First-principles data

| crystal | symmetry | theory | avg. Bader vol. (Sc) [Å3] | avg. Bader vol. (Ge) [Å3] | avg. Bader vol. (P) [Å3] | avg. Bader vol. (Se) [Å3] |
|---|---|---|---|---|---|---|
| monoclinic Sc6Ge2PSe3 | C2/m, monoclinic | r2SCAN | 11.3 | 30.0 | 28.3 | 29.8 |